Ti13Si3B20 in P-6m2 / PBEsol / mean atomic volume 9.5 Å3/atom